Calculated properties

formula & space group & method & result \\
\hline
SrAgZnGa & R3m & LDA & near-Fermi-level density of states (DOS, window half-width ≈ 0.2 eV) 0.491 states/eV per atom; mean magnitude of the group velocity on the Fermi surface 5.754 10⁵ m/s \\
TaNbTe2 & P-62m & r2SCAN+SOC & volume 21.5 Å³ per atom \\